FeCo6Ga3 in P21/m, -3% uniaxial strain along [100]; PBEsol; unit cell dimension a 6.712 Å; length of lattice vector b 4.050 Å; c-axis lattice parameter 8.564 Å; density 9.243 g/cm3; average nearest-neighbor distance ⟨dNN⟩ 2.391 Å; shortest Ga nearest-neighbour distance 2.365 Å
CdO (cadmium(II) oxide) in P63mc, pressurized to 16 GPa; PBEsol; unit cell dimension a 3.693 Å; c-axis lattice parameter 9.080 Å; density 7.952 g/cm3; average nearest-neighbor distance ⟨dNN⟩ 2.133 Å; shortest Cd nearest-neighbour distance 2.132 Å; change in cell volume -17.84 % [expt.: CdO (rock salt, Fm-3m) at ambient pressure: density 8.2386 g/cm³ (300 K, X-ray density)]